Calculated properties

Crystal	Symmetry	Case	expt.	Method	Remark	Calculated min. direct gap [eV]
ordered Si0.25Ge0.75O2	Immm	(001)-plane biaxial strain: +3%, cell clamped out of plane	-	PBE+D3(BJ)	-	0.947
ordered In0.25Ga0.75P0.75As0.25	P3m1	-	-	PBEsol0	-	2.102
wurtzite SiGe	P63mc	+1% biaxial strain in the (0001) plane	-	GFN1-xTB (tight binding)	-	0.817
AlScYN3	P3m1	-	-	r²SCANh	-	2.567
thortveitite-type Mg2As2O7	C2/m	-1% biaxial strain in the (001) plane	-	PBEsol	-	2.871
AgSbF4	Cmmm	-	-	PBEsol	-	1.599
ScInZn3O6	R3m	-	-	LDA	-	1.077
ordered Mg2Ge0.5Si0.5O4	C2/m	constrained to the Mg4SnSiO8 lattice	-	r2SCAN	-	3.492
α-gallium nitride	-	(11-20) in-plane biaxial strain of +3.6%	unstrained GaN (hexagonal, P63mc): band gap 3.45 eV	HSE06@PBE	-	2.485
Mo4STe7	Pm	-	-	GLLB-SC	-	1.022
Hf3Si3N8	Imm2	-	-	HSE06	-	2.434
K3Cl2Br	P-3m1	-	-	PBE	-	4.646
BaPbO3	Imma	-	-	HSE06@PBE	doubtful: the step to a band edge, which was taken from another method's bands, may not hold here	0.497
CdI2-type magnesium iodide	-	-	-	HSE06@PBE	-	4.742
HfTi2SiO8	Pmmm	at 2.5 GPa	-	B3LYP	-	3.153
lithium hydroxide	P4/nmm	[110] axis strained by -2.4%, remaining dimensions unchanged	-	PBEsol+D3(BJ)-ATM	-	4.316